Calculated properties

With r2SCAN on HSE06 geometries, we obtain for a vacancy–magnesium defect pair (V_N–Mg_Al) in w-aluminium nitride (charge -1, spin 1/2, about Cs symmetry, nucleus: N with 4 Al at 1.87 to 1.91 Å, 4.87 Å from the atom with the most spin, mean of 2 alike) (remark: in a test radical the isotropic part was over 25% off the all-electron value) an isotropic hyperfine parameter A_iso of ¹⁴N of 23.4 MHz and a dipolar hyperfine coupling T of ¹⁴N (A∥ = A_iso + 2T) of 1.99 MHz.